RuVO4 (Cmmm)
functional: vdW-DF-cx
density of states within about 0.2 eV of the Fermi level: 0.576 states/eV per atom

NbZrO4 (R-3m), uniaxial strain ε = -2.25% along [11-20]
functional: PBEsol
density of states within about 0.2 eV of the Fermi level: 0.903 states/eV per atom
energy relative to the unstrained cell: 2.477 meV/atom
uniaxial stress, positive in tension: -3.133 GPa

MgAlCH (P4/mmm)
functional: PBEsol
density of states within about 0.2 eV of the Fermi level: 0.112 states/eV per atom
shear modulus (Hill average): 82.38 GPa
Young's modulus (Hill average): 202.8 GPa
elastic constant C11: 286.4 GPa
elastic constant C12: 55.69 GPa
elastic constant C13: 43.41 GPa

Sn4Cu (Ccce)
functional: PBE
density of states within about 0.2 eV of the Fermi level: 0.466 states/eV per atom

NiPd2Co (Cm)
functional: TPSS
density of states within about 0.2 eV of the Fermi level: 1.188 states/eV per atom
mean Fermi velocity: 2.628 10⁵ m/s
spin polarisation near the Fermi level: -76.62 %
largest spin moment on one atom: 1.989 μB

ZnCdTe2 (P4/mmm)
functional: LDA
density of states within about 0.2 eV of the Fermi level: 0.489 states/eV per atom
mean Fermi velocity: 5.505 10⁵ m/s

Zn2Mn3Cr3C2 (P-4m2), (110) plane strained biaxially by -0.75%
functional: r²SCAN+rVV10
density of states within about 0.2 eV of the Fermi level: 0.494 states/eV per atom
spin polarisation near the Fermi level: 14.20 %
largest spin moment on one atom: 2.680 μB

Ni2YP2 (I4/mmm)
functional: vdW-DF
density of states within about 0.2 eV of the Fermi level: 0.335 states/eV per atom

VMo3P4 (Pmm2), +3% uniaxial strain along [001]
functional: LAK
density of states within about 0.2 eV of the Fermi level: 0.532 states/eV per atom

Fe3Mn (C2/m), uniaxial strain ε = -0.75% along [100]
functional: LDA
density of states within about 0.2 eV of the Fermi level: 1.627 states/eV per atom
mean Fermi velocity: 2.949 10⁵ m/s
energy relative to the unstrained cell: 1.042 meV/atom
uniaxial stress, positive in tension: -4.466 GPa

NiSi (F-43m), P = 12 GPa
functional: PBE+SOC
density of states within about 0.2 eV of the Fermi level: 0.452 states/eV per atom
mean Fermi velocity: 8.806 10⁵ m/s

AlGa3N2As2 (Cmm2)
functional: LAK
density of states within about 0.2 eV of the Fermi level: 0.072 states/eV per atom

Hf3MoN4 (R-3m), P = 1.5 GPa
functional: r2SCAN
density of states within about 0.2 eV of the Fermi level: 0.399 states/eV per atom

AlVHf3Si3 (Pm), uniaxial strain ∥ [010]: +3.6%, transverse dimensions constant
functional: PBE
density of states within about 0.2 eV of the Fermi level: 0.351 states/eV per atom

Zr3HfN4 (Cmmm), +1.6% (010) biaxial strain, out-of-plane dimension fixed
functional: PBEsol
density of states within about 0.2 eV of the Fermi level: 0.331 states/eV per atom
energy relative to the unstrained cell: 12.65 meV/atom
mean in-plane stress, positive in tension: 10.27 GPa

SnZrTe4 (P-4m2)
functional: LDA
density of states within about 0.2 eV of the Fermi level: 0.560 states/eV per atom

Si7C (P-43m)
functional: GFN1-xTB (tight binding)
density of states within about 0.2 eV of the Fermi level: 0.200 states/eV per atom
shear modulus (Hill average): 52.25 GPa
Young's modulus (Hill average): 134.6 GPa
elastic constant C11: 154.9 GPa
elastic constant C12: 81.26 GPa
elastic constant C44: 66.03 GPa

Cu3Au-type Ni3Mn
functional: r²SCAN+rVV10
density of states within about 0.2 eV of the Fermi level: 0.466 states/eV per atom
spin polarisation near the Fermi level: -25.02 %
largest spin moment on one atom: 3.554 μB
experimental value: ordered moment = 3.2 μB (for Mn, ordered alloy)

Al3CuNi2 (P4mm), uniaxial strain ε = +2.4% along [001]
functional: LAK
density of states within about 0.2 eV of the Fermi level: 0.343 states/eV per atom

CrFeB4 (P-6m2), +2% uniaxial strain along [1-100]
functional: PBEsol
density of states within about 0.2 eV of the Fermi level: 0.476 states/eV per atom
energy relative to the unstrained cell: 2.969 meV/atom
uniaxial stress, positive in tension: 6.286 GPa

PdAuSi2 (Cmcm)
functional: PBE
density of states within about 0.2 eV of the Fermi level: 0.406 states/eV per atom

CuAu2 (P-3m1)
functional: PBEsol
density of states within about 0.2 eV of the Fermi level: 0.295 states/eV per atom
mean Fermi velocity: 11.17 10⁵ m/s

BiSn (I-4m2), (100) plane strained biaxially by +3.6%
functional: r2SCAN
density of states within about 0.2 eV of the Fermi level: 0.516 states/eV per atom
mean Fermi velocity: 11.79 10⁵ m/s
mean in-plane stress, positive in tension: 1.688 GPa

NiS (P4/nmm), at 2 GPa
functional: AM05
density of states within about 0.2 eV of the Fermi level: 1.061 states/eV per atom
mean Fermi velocity: 3.362 10⁵ m/s